Relaxed structures from a DFT study of interstitial H near the interface of Al2O3 on In-terminated InAs(001)

They can include metastable forms and reference structures, such as a clean host or a free molecule. Learned potentials proposed many of the starting structures, and made any amorphous part.

A periodic cell (Al62As40H3In48O104, charge +1), relaxed in r2SCAN:
257
Lattice="12.2171 0 0 0 12.2171 0 -0.1269 -0.2775 28.9809" pbc="T T T"
In 3.318 5.413 0.136
In 2.679 0.158 0.348
In 6.398 8.655 0.377
In 9.091 6.154 0.607
In 11.98 9.047 0.627
In 9.268 11.75 0.595
In 6.148 2.957 0.706
As 1.376 4.159 1.475
As 4.521 7.321 1.635
As 1.501 10.584 1.848
As 10.717 1.301 1.875
As 4.407 1.434 1.904
As 7.437 10.516 1.946
As 7.629 4.581 2.085
As 10.678 7.443 2.2
In 3.069 8.943 3.225
In 0.123 5.777 3.289
In 9.185 2.909 3.374
In 2.867 2.978 3.358
In 5.953 12.092 3.415
In 5.972 6.032 3.473
In 9.051 9.051 3.479
In 0.033 12.077 3.466
As 1.555 7.427 4.812
As 7.583 1.384 4.856
As 4.452 4.436 4.914
As 10.736 4.388 4.901
As 4.494 10.472 4.883
As 10.651 10.558 4.936
As 1.499 1.409 4.975
As 7.538 7.517 4.981
In 6.039 2.9 6.388
In 9.132 5.929 6.366
In -0.027 8.937 6.356
In 3.015 12.035 6.422
In 9.09 12.079 6.427
In 12.159 2.878 6.5
In 3.005 5.982 6.477
In 6.046 9.044 6.487
As 4.548 1.351 7.942
As 7.581 4.425 7.908
As 10.64 7.443 7.921
As 1.46 10.507 7.904
As 10.596 1.368 7.981
As 1.468 4.43 7.984
As 4.559 7.485 7.995
As 7.577 10.572 7.995
In 9.109 8.977 9.449
In 3.041 9.064 9.443
In 12.132 12.015 9.434
In 3.004 2.877 9.458
In 9.066 2.91 9.476
In 6.077 5.921 9.493
In 12.105 5.901 9.499
In 6.065 12.1 9.537
As 1.514 7.467 10.855
As 1.421 1.358 10.958
As 4.538 4.367 11.001
As 7.599 7.456 11.014
As 10.637 10.499 10.98
As 4.507 10.588 11.042
As 7.582 1.427 11.071
As 10.584 4.365 11.072
In 2.965 5.943 12.41
In 0.06 8.979 12.386
In 2.948 -0.075 12.535
In 6.03 8.98 12.504
In 9.133 12.056 12.499
In 12.113 2.789 12.57
In 6.03 2.909 12.634
In 9.116 5.963 12.595
As 10.865 7.437 13.904
As 4.387 7.497 13.942
As 1.412 4.445 13.972
As 1.432 10.553 14.008
As 7.527 10.593 13.964
As 10.709 1.177 14.203
As 4.418 1.411 14.161
As 7.496 4.514 14.185
In 9.287 9.102 15.153
In 8.81 2.553 15.324
In 3.16 3.299 15.498
In 0.001 5.928 15.604
In 5.768 5.978 15.613
In 2.93 9.118 15.577
In 5.853 11.913 15.579
H 8.361 7.643 15.701
In 12.062 11.639 15.802
O 7.21 1.327 15.912
O 4.707 10.128 16.183
O 11.085 9.841 16.279
O 4.003 5.025 16.46
O 6.442 7.55 16.859
O 11.106 5.05 17.016
O 1.421 6.833 16.962
O 3.833 7.715 17.236
Al 5.232 8.759 17.186
O 1.339 0.081 17.262
O 2.294 2.694 17.307
O 8.542 9.686 17.328
O 8.881 2.642 17.395
Al 3.044 6.13 17.51
Al 8.038 7.922 17.564
O 1.807 9.668 17.558
Al 7.197 1.405 17.679
O 8.216 5.34 17.735
O 9.838 7.622 17.653
O 5.841 0.214 17.771
O 11.391 1.61 17.766
Al 0.877 1.678 17.868
Al 9.886 5.879 17.858
Al 10.647 9.206 17.868
Al 1.277 8.134 18.173
O 8.53 0.44 18.417
Al 8.158 3.793 18.52
O 5.875 9.675 18.514
Al 8.713 10.948 18.526
Al 1.909 11.156 18.482
O 6.628 2.846 18.646
Al 9.894 1.712 18.692
O 10.472 10.749 18.776
Al 5.204 11.255 18.837
Al 2.803 3.235 18.939
O 2.554 4.985 18.89
O 11.958 8.542 18.982
O 5.496 5.23 19.337
O 7.55 7.69 19.304
O 3.5 11.25 19.28
O 2.312 7.463 19.415
O 1.487 2.147 19.518
O 9.884 5.828 19.624
O 9.071 2.998 19.834
Al 5.677 3.621 19.943
Al 6.329 6.569 19.94
O 8.141 10.178 19.946
O 0.773 11.602 19.87
O 4.098 2.768 20.073
Al 6.648 9.19 20.133
Al 11.176 11.551 20.16
O 10.533 0.954 20.313
O 5.251 7.951 20.345
Al 1.898 5.786 20.393
O 0.153 6.241 20.398
O 11.388 3.424 20.494
Al 11.08 5.087 20.638
Al 3.531 7.968 20.568
O 5.721 10.989 20.592
Al 11.652 7.92 20.651
Al 0.699 2.816 20.917
Al 9.032 6.611 20.999
O 9.905 8.146 21.085
Al 4.038 11.005 21.244
O 7.383 6.117 21.324
O 3.05 9.499 21.344
Al 1.443 0.066 21.403
Al 9.951 2.41 21.356
O 1.671 4.202 21.368
O 6.387 3.69 21.548
O 3.121 6.508 21.494
Al 8.929 9.78 21.476
O 3.166 0.346 21.571
O 10.609 10.562 21.552
Al 4.098 1.919 21.726
O 5.738 1.231 21.785
O 7.39 8.793 21.923
O 10.061 5.469 22.038
O 0.69 1.492 22.064
O 0.388 8.285 22.055
O 8.623 1.683 22.316
O 8.148 11.188 22.334
Al 6.438 11.844 22.288
O 0.868 10.999 22.397
Al 1.728 9.393 22.633
Al 6.968 2.397 22.692
Al 6.846 5.16 22.732
O 3.417 3.054 22.944
O 4.958 10.957 22.888
O 10.87 3.023 22.977
O 5.106 5.401 23.141
H 4.551 8.909 23.078
Al 11.474 10.849 23.11
Al 1.779 4.233 23.221
Al 3.68 6.629 23.157
O 4.904 8.008 23.16
O 0.396 5.428 23.296
Al 8.875 0.226 23.413
Al 6.712 8.14 23.406
O 10.791 0.272 23.46
O 7.909 3.952 23.499
Al 10.849 4.897 23.573
O 2.197 7.844 23.595
Al 11.977 1.71 23.65
Al 0.357 7.233 23.701
O 7.041 0.531 23.814
Al 4.557 3.931 24.013
O 7.27 6.577 24.012
O 2.63 10.196 23.971
O 5.838 2.706 24.154
O 2.847 5.361 24.184
O 10.873 6.747 24.235
O 11.786 9.521 24.197
O 0.95 3.05 24.258
Al 4.024 11.162 24.365
O 6.63 9.14 24.884
O 8.94 11.384 24.917
O 4.32 0.515 25.053
Al 8.341 3.646 25.15
O 10.022 4.323 25.241
O 0.572 0.84 25.268
Al 6.324 1.266 25.287
Al 2.456 8.914 25.284
Al 7.493 10.53 25.525
O 4.563 4.58 25.715
O 0.896 7.735 25.665
O 4.309 10.064 25.745
O 8.08 2.025 25.828
Al 7.318 6.364 25.829
O 3.674 7.631 25.756
Al 1.228 2.411 25.874
Al 3.385 5.862 25.858
Al 10.459 6.838 25.902
Al 12.057 9.327 25.934
O 7.26 4.594 26.234
Al 5.246 8.493 26.189
O 6.455 11.768 26.245
O 1.473 10.139 26.317
O 8.812 7.06 26.382
O 11.383 10.931 26.453
Al 9.712 11.211 26.508
Al 0.69 11.774 26.509
Al 3.987 1.331 26.585
O 2.732 2.432 26.636
O 5.545 2.153 26.714
O 5.988 7.011 26.681
Al 10.877 4.101 26.826
O 11.571 5.748 26.819
O 10.841 8.341 26.782
O 8.496 9.928 26.85
Al 5.683 3.921 26.859
O 0.121 3.139 27.002
Al 5.083 11.004 27.069
O 2.311 5.661 27.204
Al 0.835 6.683 27.183
Al 8.642 1.78 27.545
O 3.952 -0.064 27.722
O 9.448 0.217 27.684
Al 9.217 8.546 27.67
O 5.542 9.459 27.739
O 9.974 2.914 27.783
O 0.946 0.425 28.047
H 9.615 5.187 28.146
O 5.037 4.197 28.476
O 0.923 7.588 28.607
O 7.498 1.637 28.809
In 11.874 2.071 28.796
O 8.15 7.692 28.845
O 10.11 9.701 28.867

A periodic cell (Al62As40H3In48O104, charge +1), relaxed in r2SCAN:
257
Lattice="12.2171 0 0 0 12.2171 0 -0.1269 -0.2775 28.9809" pbc="T T T"
O 0.897 7.353 0.042
In 3.187 5.385 0.077
In 6.323 8.377 0.089
In 2.695 0.275 0.248
In 9.186 6.176 0.673
In 11.998 8.926 0.72
In 6.037 3.16 0.796
In 9.303 11.612 0.755
As 1.386 4.104 1.543
As 4.505 7.234 1.598
As 1.56 10.591 1.734
As 10.733 1.27 1.877
As 4.471 1.395 1.896
As 7.326 10.359 1.86
As 7.721 4.569 2.138
As 10.647 7.455 2.365
In 3.109 8.945 3.157
In 0.157 5.763 3.295
In 9.233 2.845 3.446
In 2.911 2.912 3.377
In 0.066 12.014 3.427
In 6.028 12.014 3.394
In 5.987 6.015 3.469
In 8.945 9.071 3.514
As 1.606 7.427 4.783
As 7.595 1.337 4.877
As 4.481 4.403 4.914
As 10.776 4.37 4.921
As 4.51 10.451 4.869
As 10.659 10.529 4.917
As 1.512 1.35 4.967
As 7.521 7.48 5.024
In -0.005 8.909 6.328
In 6.06 2.872 6.398
In 9.158 5.905 6.375
In 3.038 11.998 6.422
In 9.133 12.053 6.439
In -0.02 2.845 6.501
In 3.034 5.97 6.462
In 6.035 9.028 6.503
As 4.568 1.32 7.944
As 7.609 4.399 7.909
As 10.674 7.425 7.918
As 1.478 10.472 7.898
As 10.631 1.349 7.99
As 1.503 4.413 7.977
As 4.57 7.458 8.012
As 7.602 10.546 7.994
In 9.142 8.96 9.447
In 12.171 11.993 9.43
In 3.036 2.859 9.456
In 9.101 2.897 9.477
In 6.111 5.901 9.491
In 12.145 5.888 9.499
In 3.055 9.042 9.452
In 6.095 12.076 9.54
As 1.541 7.453 10.883
As 1.461 1.333 10.958
As 4.577 4.346 10.997
As 7.631 7.439 11.013
As 10.667 10.491 10.978
As 4.532 10.565 11.046
As 7.61 1.417 11.064
As 10.625 4.347 11.07
In 3.025 5.931 12.411
In 0.094 8.996 12.399
In 2.983 -0.096 12.546
In 6.067 8.965 12.507
In 9.18 12.069 12.49
In 12.156 2.77 12.565
In 6.06 2.887 12.637
In 9.149 5.942 12.587
As 10.9 7.425 13.883
As 7.556 10.614 13.937
As 1.498 4.396 13.957
As 4.437 7.479 13.963
As 1.45 10.574 14.046
As 10.75 1.178 14.207
As 4.456 1.388 14.178
As 7.525 4.494 14.18
In 9.312 9.098 15.087
In 8.855 2.555 15.327
In 3.203 3.259 15.544
In 0.066 5.892 15.525
In 5.801 5.93 15.635
H 8.249 7.738 15.608
In 2.972 9.125 15.571
In 5.901 11.895 15.588
O 7.262 1.304 15.927
In 12.094 11.686 15.866
O 11.073 9.888 16.23
O 4.756 10.101 16.202
O 4.043 4.985 16.509
O 11.039 4.966 16.789
O 6.459 7.481 16.927
O 1.447 6.744 16.955
O 3.85 7.683 17.227
Al 5.254 8.713 17.192
O 1.367 0.043 17.38
O 2.382 2.63 17.371
O 8.959 2.608 17.394
O 8.614 9.668 17.381
O 9.833 7.579 17.481
Al 3.072 6.093 17.553
Al 8.056 7.929 17.556
O 1.839 9.633 17.579
Al 7.259 1.361 17.691
O 8.205 5.278 17.681
Al 9.88 5.831 17.676
O 5.916 0.156 17.799
O 11.475 1.599 17.779
Al 10.615 9.196 17.786
Al 0.954 1.658 17.977
Al 1.301 8.077 18.123
O 8.602 0.426 18.44
Al 8.224 3.754 18.51
O 5.949 9.613 18.504
Al 8.766 10.938 18.574
Al 1.934 11.09 18.566
Al 9.972 1.696 18.691
O 6.704 2.8 18.654
O 11.94 8.464 18.832
O 10.525 10.711 18.797
Al 5.249 11.185 18.835
Al 2.906 3.189 18.986
O 2.608 4.927 18.953
O 7.644 7.622 19.332
O 3.554 11.175 19.284
O 5.509 5.156 19.387
O 9.973 5.847 19.434
O 2.349 7.397 19.368
O 1.563 2.18 19.623
O 9.182 3.007 19.822
Al 6.331 6.529 19.916
Al 5.788 3.556 19.982
O 8.141 10.188 19.979
O 0.82 11.531 20.009
O 4.198 2.713 20.117
Al 6.66 9.168 20.167
Al 11.214 11.523 20.188
O 10.598 0.939 20.311
O 0.193 6.206 20.315
O 5.256 7.905 20.305
Al 1.915 5.756 20.41
O 11.506 3.424 20.513
Al 11.086 5.075 20.535
Al 11.603 7.856 20.469
Al 3.531 7.958 20.538
O 5.726 10.855 20.604
Al 8.986 6.668 20.732
O 9.884 8.189 20.924
Al 0.802 2.842 21.063
Al 10.044 2.402 21.346
O 7.394 6.133 21.288
O 2.958 9.447 21.281
Al 4.032 10.9 21.255
O 6.711 3.608 21.491
O 3.084 6.555 21.528
Al 8.955 9.755 21.487
Al 1.447 -0.001 21.575
O 3.18 0.25 21.559
O 5.861 1.098 21.598
O 1.718 4.268 21.577
O 10.616 10.582 21.585
Al 4.197 1.745 21.703
O 10.055 5.623 21.821
O 0.242 8.366 21.877
O 7.351 8.79 21.934
O 0.722 1.474 22.17
O 8.713 1.655 22.318
Al 6.458 11.713 22.263
O 8.18 11.132 22.408
Al 7.028 2.174 22.502
Al 1.66 9.257 22.646
O 0.915 10.943 22.644
Al 7.056 5.117 22.697
O 10.84 3.04 22.94
O 4.972 10.958 22.889
O 5.266 5.157 23.016
Al 3.969 6.293 22.996
O 3.946 2.733 23.072
O 4.798 7.889 23.149
Al 11.433 10.823 23.17
O 0.011 5.622 23.263
Al 8.922 0.206 23.436
Al 1.423 4.641 23.355
Al 6.601 8.169 23.412
H 4.181 8.649 23.372
O 10.787 0.256 23.505
O 8.523 4.497 23.466
Al 10.368 4.964 23.511
Al 12.004 7.448 23.474
O 7 0.568 23.722
Al 11.933 1.807 23.707
O 2.95 9.721 23.814
O 1.437 7.961 23.914
O 6.576 3.012 24.069
Al 4.907 3.737 24.092
O 2.815 5.503 24.103
O 7.094 6.633 24.088
O 10.45 6.859 24.198
O 11.436 9.43 24.233
O 0.937 3.247 24.275
Al 3.939 11.047 24.334
O 3.636 0.396 24.872
O 6.532 9.179 24.893
Al 8.287 3.706 25.029
O 8.843 11.484 25.018
O 0.345 1.127 25.329
Al 6.659 1.277 25.303
Al 2.272 8.845 25.306
O 10.012 4.283 25.355
Al 7.444 10.517 25.568
O 4.677 4.614 25.674
O 3.668 7.644 25.694
O 8.256 2.03 25.759
Al 3.419 5.856 25.801
O 4.249 10.135 25.824
Al 1.172 2.639 25.912
Al 7.23 6.401 25.886
Al 10.345 6.903 25.916
O 1.342 10.473 25.864
Al 11.961 9.464 25.981
O 5.366 2.164 26.126
O 7.25 4.634 26.183
Al 5.151 8.576 26.208
O 6.385 11.838 26.155
Al 3.816 1.328 26.296
Al 0.574 -0.25 26.417
O 0.997 8.143 26.39
O 8.716 7.087 26.483
O 2.683 2.52 26.648
O 11.259 11.085 26.552
O 11.558 5.868 26.738
Al 9.568 11.354 26.652
O 10.729 8.423 26.758
Al 5.811 3.749 26.943
Al 10.854 4.203 26.901
O 5.99 7.163 26.874
O 8.417 9.983 26.94
O 0.158 3.35 27.137
O 2.307 5.692 27.142
Al 5.042 11.097 27.076
Al 0.812 6.693 27.356
Al 8.593 1.994 27.538
O 3.987 0.117 27.658
Al 9.188 8.578 27.705
O 5.524 9.569 27.762
O 9.038 0.297 27.859
O 10.034 2.913 27.892
O 0.918 0.507 28.01
O 7.048 2.647 28.057
H 9.769 5.222 28.219
O 4.871 4.153 28.426
In 11.916 2.153 28.847
O 8.212 7.704 28.948
O 10.161 9.676 28.911

A periodic cell (Al62As40H3In48O104, charge +1), relaxed in r2SCAN:
257
Lattice="12.2171 0 0 0 12.2171 0 -0.1269 -0.2775 28.9809" pbc="T T T"
In 3.236 5.387 0.008
In 2.631 0.163 0.306
In 6.273 8.769 0.472
In 11.984 9.01 0.512
In 8.961 6.144 0.58
In 6.105 3.006 0.656
In 9.289 11.752 0.655
As 1.353 4.188 1.475
As 4.42 7.304 1.599
As 4.362 1.462 1.845
As 1.46 10.564 1.8
As 10.723 1.307 1.918
As 7.404 10.579 1.971
As 7.557 4.588 2.103
As 10.66 7.42 2.087
In 3.015 8.943 3.215
In 2.85 2.992 3.344
In 0.068 5.792 3.291
In 9.143 2.907 3.363
In 9.05 9.029 3.424
In 5.888 12.145 3.417
In 5.901 6.062 3.462
In 0.022 12.046 3.471
As 1.51 7.434 4.809
As 7.545 1.399 4.858
As 4.418 4.447 4.914
As 10.694 4.393 4.888
As 7.516 7.529 4.941
As 4.456 10.479 4.858
As 10.618 10.541 4.919
As 1.485 1.409 4.953
In 6.014 2.92 6.396
In 9.1 5.945 6.356
In 12.157 8.942 6.366
In 2.996 12.042 6.419
In 9.065 12.08 6.416
In 12.141 2.883 6.477
In 2.97 5.994 6.479
In 6.029 9.06 6.461
As 4.529 1.357 7.935
As 7.565 4.442 7.904
As 10.611 7.445 7.92
As 1.441 10.514 7.896
As 10.579 1.379 7.962
As 1.441 4.432 7.975
As 4.545 7.497 7.976
As 7.554 10.578 7.983
In 9.086 8.989 9.447
In 3.029 9.074 9.44
In 12.128 12.038 9.425
In 2.989 2.888 9.453
In 9.059 2.929 9.473
In 6.064 5.937 9.494
In 12.086 5.905 9.498
In 6.049 12.109 9.536
As 1.506 7.465 10.847
As 1.423 1.368 10.96
As 4.541 4.361 10.993
As 7.588 7.466 11.017
As 10.623 10.524 10.952
As 4.495 10.597 11.04
As 7.566 1.447 11.056
As 10.571 4.38 11.081
In 2.975 5.942 12.398
In 0.037 8.994 12.355
In 6.022 8.993 12.512
In 9.122 12.079 12.478
In 2.973 -0.04 12.552
In 12.114 2.804 12.568
In 9.114 5.989 12.618
In 6.025 2.909 12.657
As 4.389 7.488 13.938
As 10.841 7.503 13.911
As 7.519 10.629 13.938
As 1.45 4.43 13.967
As 1.428 10.566 13.96
As 10.681 1.209 14.182
As 4.466 1.386 14.219
As 7.485 4.531 14.2
In 9.249 9.163 15.193
In 8.818 2.594 15.356
In 3.188 3.285 15.522
In 0.032 5.956 15.531
In 2.939 9.152 15.534
In 5.754 5.985 15.65
H 8.301 7.697 15.718
In 12.041 11.663 15.719
In 5.921 11.879 15.689
O 7.245 1.331 15.972
O 4.766 10.074 16.106
O 11.039 9.896 16.291
O 4.01 5.011 16.52
O 10.945 5.124 16.786
O 1.389 6.729 17.024
O 6.401 7.52 16.953
O 1.203 0.108 17.207
O 3.773 7.719 17.19
Al 5.187 8.754 17.206
O 2.381 2.646 17.345
O 8.319 9.808 17.26
O 8.963 2.661 17.412
O 1.694 9.638 17.454
Al 3.037 6.109 17.574
Al 7.994 8.055 17.572
Al 7.296 1.377 17.74
O 9.806 7.746 17.65
O 11.476 1.803 17.839
O 8.201 5.36 17.807
Al 9.853 5.968 17.766
O 6.039 0.097 17.893
Al 10.799 9.208 17.895
Al 0.941 1.702 17.954
Al 1.343 8.095 18.162
Al 1.856 11.159 18.357
O 8.669 0.466 18.455
Al 8.264 3.797 18.547
Al 8.691 10.956 18.521
O 5.754 9.619 18.587
Al 9.991 1.751 18.726
O 6.759 2.822 18.695
O 10.453 10.693 18.799
O 3.461 11.39 18.811
Al 2.938 3.196 18.942
Al 5.137 11.239 18.922
O 2.602 4.928 18.976
O 12.044 8.512 19.025
O 7.614 7.719 19.324
O 5.529 5.175 19.399
O 2.403 7.4 19.375
O 10.045 5.876 19.511
O 1.604 2.208 19.621
O 0.801 11.6 19.847
O 9.23 3.055 19.861
Al 6.401 6.538 19.875
O 8.067 10.213 19.949
O 4.266 2.72 20.018
Al 5.831 3.587 19.989
Al 6.585 9.185 20.177
Al 11.213 11.536 20.154
O 10.619 0.953 20.34
O 5.298 7.85 20.392
Al 1.962 5.757 20.456
O 0.24 6.239 20.455
O 11.56 3.423 20.604
Al 11.149 5.073 20.59
Al 3.583 7.959 20.552
Al 11.728 7.901 20.699
O 5.575 10.851 20.702
Al 9.083 6.628 20.838
Al 0.887 2.861 21.09
O 9.957 8.147 21.067
O 7.474 6.065 21.222
O 3.022 9.48 21.213
O 3.282 0.252 21.286
Al 1.529 0.029 21.413
Al 10.09 2.408 21.381
Al 8.924 9.735 21.432
Al 4.249 1.714 21.53
O 6.699 3.572 21.545
O 3.151 6.544 21.521
O 10.578 10.533 21.495
O 5.918 1.081 21.641
O 1.734 4.309 21.648
Al 4.054 10.867 21.767
O 10.091 5.516 21.911
O 7.343 8.806 21.929
O 0.813 1.464 22.16
O 0.438 8.274 22.171
Al 6.576 11.716 22.235
O 0.702 10.985 22.339
O 8.264 11.156 22.346
O 8.755 1.675 22.35
Al 1.76 9.57 22.542
Al 7.058 2.154 22.583
Al 7.093 5.103 22.663
O 3.823 2.677 22.881
O 10.91 3.018 23.04
O 5.3 5.088 23.024
Al 4.065 6.3 22.968
Al 11.349 10.807 23.073
O 5.32 10.87 23.116
O 2.886 10.944 23.231
O 4.796 7.837 23.319
Al 1.503 4.665 23.44
Al 6.538 8.138 23.363
Al 8.936 0.198 23.452
O 10.802 0.237 23.523
O 8.435 4.297 23.525
O 0.094 5.661 23.493
Al 10.365 4.869 23.591
H 3.454 8.432 23.606
Al 12.035 1.74 23.697
O 7.118 0.544 23.77
Al 11.982 7.439 23.763
O 2.458 8.551 23.811
Al 4.787 3.634 23.916
O 7.232 6.586 23.893
O 2.873 5.652 24.121
O 11.455 9.393 24.141
O 6.353 2.802 24.187
O 1.08 3.199 24.322
O 10.37 6.761 24.283
Al 4.142 11.295 24.343
O 8.864 11.312 24.943
O 4.46 0.637 25.035
O 6.537 9.01 24.961
Al 8.258 3.573 25.127
O 0.512 0.981 25.296
Al 6.441 1.196 25.325
O 9.956 4.247 25.409
O 4.425 4.301 25.548
O 0.694 7.776 25.495
Al 2.325 8.933 25.541
Al 7.435 10.408 25.521
O 4.063 10.075 25.649
Al 7.166 6.298 25.661
Al 3.616 5.92 25.826
O 8.15 1.958 25.905
Al 1.284 2.518 25.93
Al 11.847 9.324 25.89
Al 10.192 6.762 25.998
Al 5.076 8.397 26.048
O 3.404 7.715 26.116
O 1.303 10.254 26.078
O 7.165 4.56 26.164
O 5.515 6.668 26.159
O 6.375 11.652 26.188
O 11.261 10.946 26.408
O 8.527 7.048 26.466
Al 0.537 11.859 26.468
Al 4.047 1.293 26.622
Al 9.587 11.209 26.558
O 5.61 2.111 26.73
O 2.705 2.267 26.818
Al 5.608 3.881 26.77
O 11.485 5.783 26.842
O 10.63 8.328 26.751
Al 10.882 4.089 26.896
O 8.372 9.942 26.932
O 2.304 5.579 27.038
Al 0.83 6.647 26.994
Al 5.005 10.876 27.011
O 0.172 3.209 27.078
Al 8.687 1.806 27.633
O 5.462 9.291 27.599
O 3.955 -0.154 27.701
O 9.421 0.21 27.748
Al 9.071 8.554 27.736
O 10.042 2.904 27.926
O 0.837 0.369 28.058
H 9.43 5.201 28.082
O 0.936 7.79 28.259
O 4.978 4.227 28.376
O 7.51 1.688 28.865
In 11.911 2.098 28.862
O 7.989 7.714 28.907
O 10.054 9.68 28.886
